Calculated properties

crystal  system  method  QTAIM charge of the Au atom with the defect in the +1 charge state [e]  QTAIM charge of the Au atom with the defect in the -1 charge state [e]
tetragonal perovskite PTO  Au-on-Pb substitution  r2SCAN meta-GGA  1.12  0.56